First-principles data

Formula & System & Functional & Remark & Electronic energy of the S = 1/2 state relative to the S = 3/2 state [eV] \\
\hline
gaseous Nb(NEt2)2 & name: bis(diethylamido)niobium & ωB97M-V//ωB97X-D3(BJ) & the doublet is spin-contaminated, so the true gap may differ much & 0.31 \\